{"formula": "Y2Ni5Si2", "sg": "P4/mmm", "xc": "r²SCAN", "bulk modulus B_0 [GPa]": 134}
{"formula": "CoPd₂Cu₄", "sg": "R3m, no. 160", "xc": "MACE-MPA-0 (machine-learned potential)", "bulk modulus B_0 [GPa]": 148}
{"formula": "GaVS₄", "sg": "Pnc2, no. 30", "xc": "PET-OMAD-S (machine-learned potential)", "bulk modulus B_0 [GPa]": 75}
{"formula": "TiIn₇", "sg": "Fm3̄m, no. 225", "xc": "r²SCAN", "bulk modulus B_0 [GPa]": 58}
{"formula": "WCo₄Al₃", "sg": "I4/mmm, no. 139", "xc": "PET-OMat-S (machine-learned potential)", "bulk modulus B_0 [GPa]": 183}
{"formula": "Ta4Mo3", "sg": "R3m", "xc": "EAM (force field)", "bulk modulus B_0 [GPa]": 220}
{"formula": "RbAlS₂", "sg": "C2/c, no. 15", "xc": "GGA-PBEsol", "bulk modulus B_0 [GPa]": 18}
{"formula": "In₄P₂AsSb", "sg": "Pmm2, no. 25", "xc": "PET-OMat-S (machine-learned potential)", "bulk modulus B_0 [GPa]": 48}
{"formula": "NbAlCo", "sg": "P6₃/mmc, no. 194", "case": "at the lattice parameters of NbRuCo", "xc": "r²SCAN", "bulk modulus B_0 [GPa]": 219}
{"formula": "Pb₂SnS₃", "sg": "Immm, no. 71", "case": "initial space group: Immm", "xc": "r²SCAN", "bulk modulus B_0 [GPa]": 58}
{"formula": "Fe6CoSi7", "sg": "P4/mmm", "xc": "GGA-PBEsol", "bulk modulus B_0 [GPa]": 251}
{"formula": "Hf₃Co₂Li₃", "sg": "P6̄2m, no. 189", "xc": "SevenNet-0 (machine-learned potential)", "remark": "doubtful: it relaxed to a cell whose proportions differ from the given one's by over 8%", "bulk modulus B_0 [GPa]": 84}